When wurtzite cadmium telluride is calculated with PET-OMat-S (machine-learned potential), the shear modulus (Hill average) is 12.80 GPa, the Young's modulus (Hill average) is 33.91 GPa, the elastic constant C11 is 50.97 GPa, the elastic constant C12 is 26.74 GPa, the elastic constant C13 is 19.30 GPa and the elastic constant C33 is 57.92 GPa. Measurements on CdTe (F-43m) find a shear modulus of 14.2 GPa. Measurements on CdTe (zincblende, F-43m) find a Young's modulus of 37 GPa.
When monoclinic ordered Ge₀.₅Si₀.₅O₂ (C2) (9 GPa) is calculated with MACE-MPA-0 (machine-learned potential), the volume is 12.8 Å³/atom.
When monoclinic Sc₂O₃ (scandia) (C2/m) (-3.6% uniaxial deformation along [001]) is calculated with r2SCAN meta-GGA, the hole mass (harmonic mean over directions) is 2.771 m_e, the energy relative to the unstrained cell is 11.12 meV/atom and the uniaxial stress, positive in tension is -7.428 GPa.
We ran GGA-PBE on cubic ordered In₀.₂₅Al₀.₇₅As (P-43m) (remark: doubtful) and found that its mean electronic relative permittivity is 10.81 and its long-wavelength refractive index (mean over directions) is 3.288.
When NbW3Se4Te4 (P3m1) is calculated with SevenNet-0 (machine-learned potential) (remark: doubtful: it includes the strain energy of another functional's geometry), the energy of formation is -0.44 eV/atom.
When Ba2MgF6 (P-3m1) is calculated with GLLB-SC, the hole mass (harmonic mean over directions) is 2.435 m_e.
We ran GGA-PBEsol on rhombohedral RuCoSi₄ (R-3m) and found that its lattice constant a is 3.741 Å, its lattice constant c is 20.21 Å, its density is 5.537 g/cm³ and its mean distance to the nearest neighbour is 2.302 Å.
When MnRhNiGe (F-43m) is calculated with revPBE, the net moment is 1.06 μB/atom.